Computed values

| Compound | Space group | System | Functional | Remark | Calculated maximum gap around the Fermi energy [eV] | Total spin moment m$_{s}$ of the cell [μ_B] | Largest local magnetic moment (spin contribution) [μ_B] |
|---|---|---|---|---|---|---|---|
| Cd$_{5}$ZnS$_{4}$Te$_{2}$ | #156 | substitutional P on the Te site (site 2 of 2), 1 in 8 | M05 | doubtful: the run may have ended in a false, metastable or unconverged electronic or spin state | 0.808 | 0.000 | 0.000 |